Calculated properties

YHfNi2Al4 in Amm2 by DFT (r2SCAN) -> average imaginary part of the interband relative permittivity (800–2500 nm) 29
orthorhombic Ta<sub>5</sub>Ga<sub>13</sub> in Cmmm by DFT (r2SCAN) -> average imaginary part of the interband relative permittivity (800–2500 nm) 18
orthorhombic Ti<sub>3</sub>Rh<sub>5</sub> in Pbam by DFT (r2SCAN) -> average imaginary part of the interband relative permittivity (800–2500 nm) 43
hexagonal Hf<sub>5</sub>ZnSn<sub>3</sub> in P6<sub>3</sub>/mcm by DFT (r2SCAN) -> average imaginary part of the interband relative permittivity (800–2500 nm) 27
TiAl3-type Pd<sub>3</sub>In by DFT (r2SCAN) -> average imaginary part of the interband relative permittivity (800–2500 nm) 23
Ta3PdCu in I4mm by DFT (r2SCAN) -> average imaginary part of the interband relative permittivity (800–2500 nm) 34
Mo2Ga4Al3 in C2/m by DFT (r2SCAN) -> average imaginary part of the interband relative permittivity (800–2500 nm) 18
hexagonal Zr<sub>10</sub>Al<sub>3</sub>Sb<sub>3</sub> in P-62m by DFT (r2SCAN) -> average imaginary part of the interband relative permittivity (800–2500 nm) 32
tetragonal La<sub>3</sub>Pd<sub>12</sub>Sn in P4/mmm by DFT (r2SCAN) -> average imaginary part of the interband relative permittivity (800–2500 nm) 20
orthorhombic Rh<sub>5</sub>Ir<sub>6</sub>Cu in Immm by DFT (r2SCAN) -> average imaginary part of the interband relative permittivity (800–2500 nm) 130
rhombohedral Sr<sub>4</sub>MgZn<sub>2</sub> in R-3m by DFT (r2SCAN) -> average imaginary part of the interband relative permittivity (800–2500 nm) 34
tetragonal AgGa<sub>14</sub>Al in P4/mmm by DFT (r2SCAN) -> average imaginary part of the interband relative permittivity (800–2500 nm) 106
Pd2PtAu6 in C2/m by DFT (r2SCAN) -> average imaginary part of the interband relative permittivity (800–2500 nm) 30
monoclinic Pd<sub>8</sub>AuZn<sub>2</sub> in C2/m by DFT (r2SCAN) -> average imaginary part of the interband relative permittivity (800–2500 nm) 52
orthorhombic WRh<sub>6</sub>Zn<sub>5</sub> in Cmmm by DFT (r2SCAN) -> average imaginary part of the interband relative permittivity (800–2500 nm) 33
tetragonal Hf<sub>4</sub>CuAg in P4/mmm by DFT (r2SCAN) -> average imaginary part of the interband relative permittivity (800–2500 nm) 37
tetragonal CuAu<sub>2</sub> in I4/mmm by DFT (r2SCAN) -> average imaginary part of the interband relative permittivity (800–2500 nm) 11
trigonal BaYb<sub>2</sub>Sb<sub>2</sub> in P-3m1 by r2SCAN+rVV10 -> average imaginary part of the interband relative permittivity (800–2500 nm) 3.9
tetragonal Zr<sub>5</sub>Ru<sub>4</sub>Rh in P4/mmm by DFT (r2SCAN) -> average imaginary part of the interband relative permittivity (800–2500 nm) 35
trigonal Ti<sub>4</sub>Al<sub>2</sub>CO in P-3m1 by DFT (r2SCAN) -> average imaginary part of the interband relative permittivity (800–2500 nm) 36
Nb2AuN in Cmcm by DFT (r2SCAN) -> average imaginary part of the interband relative permittivity (800–2500 nm) 41
orthorhombic Pd<sub>5</sub>Cu<sub>6</sub>Zn in Immm by DFT (r2SCAN) -> average imaginary part of the interband relative permittivity (800–2500 nm) 23
tetragonal LaPd<sub>2</sub>Bi<sub>2</sub> in P4/nmm by r2SCAN+rVV10 -> average imaginary part of the interband relative permittivity (800–2500 nm) 32
tetragonal Hf<sub>4</sub>Mn<sub>3</sub>Ru in P4/mmm by DFT (r2SCAN) -> average imaginary part of the interband relative permittivity (800–2500 nm) 33